DFT results

Task: estimate the GFN1-xTB (tight binding) result for SnSi3Ge4 [P-43m].
Answer: mean atomic volume 24.1 Å^3/atom

Q: What does PET-OMat-S (machine-learned potential) give for Sc₄YB₂N₇ [Cm]?
A: The minimum optical phonon frequency ω_min at the Γ point (imaginary modes negative) is 114.4 cm⁻¹.